DFT results

Crystal	Symmetry	Method	Result
PdYZn	No. 189	r²SCAN	width of hyperbolic range 0.00 eV; mean interband ε2 from 800 to 2500 nm 45
AgAu5Ba6	No. 71	r²SCAN	interband ε2 (3 eV) 2.8; interband ε2 (5 eV) 5.1
NH4CuPO4·H2O	No. 31	r2SCAN+rVV10	electron effective mass 4.70 m_e
SbSc3Se2	No. 15	r²SCAN	states at Fermi level with spin-orbit coupling 0.52 per eV per atom